Boltzmann equation in PET-MAD, on a structure that the potential relaxed and DFT didn't predicts that Hg₃TeO₆ [R3̄, no. 148] (temperature: 300) has a coherence fraction κ_C/κ_L at 300 K (MLIP, BTE) of 4.67 %, a Γ_4ph/Γ_total of heat-carrying modes (300 K, BTE, ML potential) of 18.6 %, a MFP below which phonons contribute 50% of κ_lat at 300 K (ML potential, BTE) of 15.2 nm, a κ_L along a at 300 K (MLIP, BTE) of 4.80 W/mK, a b-axis lattice thermal conductivity at 300 K (machine-learned interatomic potential, phonon BTE) of 4.80 W/mK and a phonon thermal conductivity along the c axis at 300 K from the BTE with an ML potential of 3.69 W/mK. r²SCAN gives HoB₁₂ [Fm3̄m, no. 225] a modulus of elasticity in shear of 212 GPa and a modulus of elasticity of 485 GPa.